Simulation summary

Crystal  Case  Method  Remark  Δns in the atomic sphere relative to the same atom without the defect
low-density a-InGaZnO4 model with ρ = 5.53 g·cm⁻³  In atom (with a share of the trapped electrons; neighbours O at 2.16, 2.16, 2.20 and 2.25 Å; nearest metal Ga at 2.65 Å; 1.69 Å from the defect) at an O vacancy (charge 0; the missing O was bonded to 3 In and 1 Ga; nearest metals In at 1.7 Å, Ga at 1.8 Å, In at 2.4 Å, In at 2.6 Å and Zn at 3.3 Å)  DFT-r2SCAN  a learned potential made the glass  0.10